With rev-vdW-DF2//r²SCAN+rVV10, we obtain for the reaction O-H* + Si2Cl6 → O-Si(SiCl3)Cl2* + HCl at a full inhibitor layer of (dimethylamino)trimethylsilane (bound by SiMe3(NMe2) + H* → SiC3H9* + C2H7N; 2.8 per nm²), less one molecule per cell, on amorphous SiO2 with 4.1 OH per nm² (1.45 nm² cell) (remark: not checked against measurements; one patch of a glass that a learned potential made; the slab has a lower form) an energy of the transition state with respect to the separated reactants of 0.75 eV, an activation barrier relative to the adsorbed state of 1.25 eV, a transition-state destabilization by the inhibitor (positive if raised), inhibited minus uninhibited surface at their respective best sites of 0.63 eV, a ΔE_rxn (separated reactants → adsorbed products) of -0.11 eV and a reaction energy from the separated reactants to the separated products of 0.16 eV. Calculations on the reaction Hf(NMe2)4 → Hf(NMe2)3* + NMe2* (Hf(NMe2)4 = tetrakis(dimethylamido)hafnium) at a full inhibitor layer of 1-hexyne (bound by BuCCH → C6H9* + ½ H2; 6.1 per nm²) on bare Cu(111) (1.48 nm² cell) with rev-vdW-DF2//r²SCAN+rVV10 (remark: not checked against measurements; a surface atom is drawn up, over an unknown barrier; from a constrained structure, not a true saddle; its electronic state is in doubt) yield an energy of the transition state with respect to the separated reactants of 3.58 eV and an activation barrier relative to the adsorbed state of 3.98 eV. Calculations on the reaction [CH3S]* + Hf(NMe2)4 → NMe2* + [CH3S]Hf(NMe2)3 (Hf(NMe2)4 = tetrakis(dimethylamido)hafnium) at a full inhibitor layer of methanethiol (bound by MeSH → CH3S* + ½ H2; 8.1 per nm²), less one molecule per cell, on W (110), bare (1.48 nm² supercell) with r²SCAN+rVV10 (remark: not checked against measurements; an inhibitor lifts off the surface, over an unknown barrier; from a constrained structure, not a true saddle; the reference layer relaxed to a lower form) yield an energy of the transition state with respect to the separated reactants of 2.63 eV and an activation barrier relative to the adsorbed state of 3.45 eV. With optB88-vdW//r²SCAN+rVV10, we obtain for the reaction [C4H9S]* + AlCl3 → Cl* + [C4H9S]AlCl2* at a full inhibitor layer of butanethiol (bound by BuSH → C4H9S* + ½ H2; 5.7 per nm²), less one molecule per cell, on Ru (0001), bare (1.57 nm² supercell) (remark: not checked against measurements; a higher saddle may lie on the way; an unconfirmed saddle) an energy of the transition state with respect to the separated reactants of -1.49 eV and an activation barrier relative to the adsorbed state of 0.63 eV. With HSE06-D3(BJ)//r²SCAN+rVV10, we obtain for the reaction N-[C6H12BO2]* + MoO2Cl2 → N-MoOCl2(O[C6H12BO2])* at a full inhibitor layer of pinacolborane (bound by HBpin + H* → BC6H12O2* + H2; 1.7 per nm²) on amorphous Si3N4 with 4.3×10¹⁴ cm⁻² NH2 and 4.3×10¹⁴ cm⁻² NH (1.16 nm² supercell) (remark: not checked against measurements; its edge-sharing tetrahedra may be unusually reactive; one patch of a glass that a learned potential made; the slab has a lower form) an energy of the transition state with respect to the separated reactants of 0.57 eV, an activation barrier relative to the adsorbed state of 1.65 eV and a ΔE_rxn (separated reactants → adsorbed products) of -0.70 eV. Calculations on the reaction [C6H5N]H* + AlMe3 → [C6H5N]AlMe2* + CH4 (AlMe3 = trimethylaluminium) at a full inhibitor layer of aniline (bound by aniline + OH* → C6H6N* + H2O; 4.5 per nm²), less one molecule per cell, on a-Al2O3 slab with 7.2 surface OH per nm² (1.11 nm² supercell) with optB88-vdW//r²SCAN+rVV10 (remark: not checked against measurements; one patch of a glass that a learned potential made; the slab has a lower form) yield an energy of the transition state with respect to the separated reactants of -0.08 eV, an activation barrier relative to the adsorbed state of 1.00 eV, a ΔE_rxn (separated reactants → adsorbed products) of -1.33 eV and a reaction energy from the separated reactants to the separated products of -1.28 eV. With r²SCAN+rVV10, we obtain for the reaction Ru(dmbd)(CO)3 → Ru(dmbd)(CO)2* + CO* (Ru(dmbd)(CO)3 = tricarbonyl(2,3-dimethylbutadiene)ruthenium) at a full inhibitor layer of 3-hexyne (bound by hexyne → C6H9* + ½ H2; 2.8 per nm²) on TiN(100) (clean surface) (1.78 nm² supercell) (remark: not checked against measurements; an unconfirmed saddle) an energy of the transition state with respect to the separated reactants of 1.47 eV and a transition-state destabilization by the inhibitor (positive if raised), inhibited minus uninhibited surface at their respective best sites of 2.47 eV. Calculations on the reaction O-H* + HfCl4 → O-HfCl3* + HCl at a full inhibitor layer of hexanethiol (bound by HexSH + OH* → C6H13S* + H2O; 4.2 per nm²) on a-HfO2 slab with 6.7 surface OH per nm² (1.19 nm² supercell) with ωB97M-V//r²SCAN+rVV10 (remark: not checked against measurements; from a constrained structure, not a true saddle; one patch of a glass that a learned potential made; the true top may be higher) yield an energy of the transition state with respect to the separated reactants of 0.31 eV, an activation barrier relative to the adsorbed state of 1.31 eV and a transition-state destabilization by the inhibitor (positive if raised), inhibited minus uninhibited surface at their respective best sites of 1.91 eV. With r²SCAN+rVV10, we obtain for the reaction C4H10O3P* + H2O → BuPO3H2 + OH* at a full inhibitor layer of butylphosphonic acid (bound by BuPO3H2 → PC4H10O3* + ½ H2; 5.9 per nm²) on Mo (110), bare (1.54 nm² supercell) (remark: this method missed its lab check on layers' densities and losses; a higher saddle may lie on the way) an energy of the transition state with respect to the separated reactants of 0.54 eV.